Computed values

According to r²SCAN+D3(BJ), ScBr2I [C2/m] (at 2 GPa) has a lowest q = 0 optical phonon frequency ν$_{opt}$ (minus sign if imaginary) of 51.11 cm⁻¹.

At the GGA-PBEsol level, ordered GeS$_{0.5}$Te$_{0.5}$ [Cm, No. 8] ((100) in-plane biaxial strain of +1%) shows a lowest q = 0 optical phonon frequency ν$_{opt}$ (minus sign if imaginary) of 41.80 cm⁻¹.

According to LDA, Pt$_{3}$NiSi$_{8}$ [Pm$\bar{3}$m, No. 221] has a lowest q = 0 optical phonon frequency ν$_{opt}$ (minus sign if imaginary) of 81.46 cm⁻¹.

At the r²SCAN level, As$_{2}$O$_{3}$ [P31c, No. 159] (at p = 10 GPa) shows a lowest q = 0 optical phonon frequency ν$_{opt}$ (minus sign if imaginary) of 83.83 cm⁻¹, an average high-frequency dielectric constant of 5.221 and a static refractive index n(0) averaged over directions of 2.285. In experiments on As2O3 (cubic, Fd-3m) at ambient pressure, the refractive index is 1.7537 (single crystal, at 589 nm, 298 K).

At the r²SCAN level, HfNb2N [P4/nmm] shows a lowest q = 0 optical phonon frequency ν$_{opt}$ (minus sign if imaginary) of 69.85 cm⁻¹.

At the r²SCAN level, Al$_{2}$GaInP$_{2}$Sb$_{2}$ [P2, No. 3] ((001) in-plane biaxial strain of -1.2%) shows a lowest q = 0 optical phonon frequency ν$_{opt}$ (minus sign if imaginary) of 60.06 cm⁻¹.

According to HSE06, AuSn$_{3}$N [Pm$\bar{3}$m, No. 221] has a lowest q = 0 optical phonon frequency ν$_{opt}$ (minus sign if imaginary) of -145.6 cm⁻¹.

According to GGA-PBEsol, CaNiAgSi2 [I-4m2] has a lowest q = 0 optical phonon frequency ν$_{opt}$ (minus sign if imaginary) of 112.6 cm⁻¹.

At the GGA-PBEsol level, TiZrSr$_{2}$O$_{6}$ [C2/m, No. 12] (biaxially strained by +1.6% in the (001) plane, cell otherwise fixed) shows a lowest q = 0 optical phonon frequency ν$_{opt}$ (minus sign if imaginary) of 45.71 cm⁻¹, an average high-frequency dielectric constant of 5.388 and a static refractive index n(0) averaged over directions of 2.321.

At the HSE06 level, Pd$_{2}$InAu [P4/mmm, No. 123] shows a lowest q = 0 optical phonon frequency ν$_{opt}$ (minus sign if imaginary) of 104.7 cm⁻¹.

At the MACE-MPA-0 (machine-learned potential) level, PbNi$_{3}$ [P6$_{3}$/mmc, No. 194] shows a lowest q = 0 optical phonon frequency ν$_{opt}$ (minus sign if imaginary) of 64.67 cm⁻¹.

At the MACE-MPA-0 (machine-learned potential) level, GeSi$_{8}$C [R3m, No. 160] shows a lowest q = 0 optical phonon frequency ν$_{opt}$ (minus sign if imaginary) of 66.07 cm⁻¹.